DFT results

Y$_2$La$_2$O$_4$TeSe [Amm2] by DFT-r2SCAN → longest distance from Y to its first shell of neighbours 2.244 Å
Cu$_2$Y$_2$Zn$_2$As$_3$P [Cm], -2% (001) biaxial strain by DFT-r2SCAN → longest distance from Y to its first shell of neighbours 3.556 Å, strain normal to the (001) plane 2.155 %
Pd$_3$Pt$_6$ScY$_2$ [C2/m], -1.5% (010) biaxial strain by DFT-r2SCAN → longest distance from Y to its first shell of neighbours 2.895 Å, strain normal to the (010) plane 1.393 %
InScY$_2$N$_4$ [Cmmm], at p = 5 GPa by DFT-r2SCAN → longest distance from Y to its first shell of neighbours 2.361 Å, change in volume -2.619 %
YGaAl3N5 [Imm2], +1.5% biaxial strain in the (100) plane by DFT-r2SCAN → longest distance from Y to its first shell of neighbours 2.222 Å, strain normal to the (100) plane -0.781 %
Mo$_2$YLaN$_6$ [Amm2], -1.5% (010) biaxial strain by DFT-r2SCAN → longest distance from Y to its first shell of neighbours 2.477 Å, strain normal to the (010) plane 1.220 %